Calculated properties

With DFT (r2SCAN), we obtain for CdSbS$_2$Cl (Pnma, orthorhombic) an elastic constant C$_{11}$ of 48.8 GPa, an elastic constant C$_{12}$ of 31.9 GPa, an elastic constant C$_{13}$ of 23.8 GPa, an elastic constant C$_{22}$ of 85.4 GPa, an elastic constant C$_{23}$ of 24.0 GPa and an elastic constant C$_{33}$ of 45.5 GPa.
With DFT (r2SCAN), we obtain for Ca$_5$Mg$_4$Al (P4/mmm, tetragonal) an elastic constant C$_{11}$ of 39.0 GPa, an elastic constant C$_{12}$ of 22.5 GPa, an elastic constant C$_{13}$ of 24.8 GPa, an elastic constant C$_{33}$ of 36.0 GPa, an elastic constant C$_{44}$ of 33.0 GPa and an elastic constant C$_{66}$ of 29.6 GPa.
With r2SCAN+rVV10, we obtain for C$_{12}$H$_{12}$F$_4$O$_8$Zn (P-1, triclinic) an elastic constant C$_{11}$ of 34.0 GPa, an elastic constant C$_{12}$ of 11.1 GPa, an elastic constant C$_{13}$ of 14.6 GPa, an elastic constant C$_{22}$ of 35.3 GPa, an elastic constant C$_{23}$ of 11.6 GPa and an elastic constant C$_{33}$ of 34.0 GPa.
Calculations on Y$_2$IrPtSi$_4$ (Amm2, orthorhombic) with DFT (r2SCAN) yield an elastic constant C$_{44}$ of 63.1 GPa, an elastic constant C$_{55}$ of 61.9 GPa and an elastic constant C$_{66}$ of 48.6 GPa.
Calculations on Ba6SnNb4O18 (R-3m) with DFT (r2SCAN) yield an elastic constant C$_{11}$ of 246 GPa, an elastic constant C$_{12}$ of 83.1 GPa, an elastic constant C$_{13}$ of 72.5 GPa, an elastic constant C$_{33}$ of 202 GPa, an elastic constant C$_{44}$ of 54.4 GPa and an elastic constant C$_{14}$ of -16.3 GPa.
With DFT (r2SCAN), we obtain for w-boron nitride (P6$_3$mc, hexagonal) an elastic constant C$_{11}$ of 977 GPa, an elastic constant C$_{12}$ of 135 GPa, an elastic constant C$_{13}$ of 59.4 GPa, an elastic constant C$_{33}$ of 1064 GPa and an elastic constant C$_{44}$ of 350 GPa.
With DFT (r2SCAN), we obtain for Cr$_2$PdAu$_6$ (C2/m, monoclinic) an elastic constant C$_{11}$ of 178 GPa, an elastic constant C$_{12}$ of 129 GPa, an elastic constant C$_{13}$ of 120 GPa, an elastic constant C$_{22}$ of 182 GPa, an elastic constant C$_{23}$ of 131 GPa and an elastic constant C$_{33}$ of 185 GPa.
With DFT (r2SCAN), we obtain for Ti3P (I-4) an elastic constant C$_{16}$ of 3.2 GPa.